First-principles data

When the (10-10) surface plane of Fe7Ni2 (P-3m1, no. 164) is calculated with r²SCAN, the surface energy is 2.55 J/m². When the (10-11) surface of Al2WO6 (P-31m) is calculated with r²SCAN, the surface energy is 1.55 J/m². We ran r2SCAN+rVV10 on the (10-10) surface plane of Cd3In2Se6 (R3, no. 146) and found that its surface energy is 0.53 J/m². When the (201) surface plane of TeI3Cl (Pmn21, no. 31) is calculated with r2SCAN+rVV10, the surface energy is 0.17 J/m².